Crystal & Symmetry & Case & Functional & Result \\
\hline
(110)-oriented HP3-silicon disulfide surface & - & 9.5 Å film & PBE+D3(BJ) & electron affinity (EA) 4.3 eV \\
YSc2In2N5 & R3m, #160 & C_N center (site 3 of 5), 6.67% C & DFT-PBE & unit-cell edge length a 3.338 angstrom; cell parameter along the c axis 39.98 angstrom; avg. dopant–NN distance (6 neighbors) 2.381 angstrom; change in average atomic volume 0.775 % \\